Calculated properties

Compound  Symmetry  System  Method  Remark  Result
Ta₄CoCu₃Al₄  Amm2  -  MACE-MPA-0 (machine-learned potential)  without LO-TO splitting  highest optical phonon frequency at Γ 469 cm-1
Hf₄CO₂N  P4/mmm  -  MACE-MPA-0 (machine-learned potential)  -  formation enthalpy -1.90 eV/atom
CaAuSb  P6₃mc  biaxially strained by +2.4% in the (101̄0) plane  HSE06  -  computed E_gap 0.00 eV
In₃Ga₃P₂As₄  P3m1  biaxially strained by +2.4% in the (112̄0) plane  SG4  -  volume per atom 25.2 Å³/atom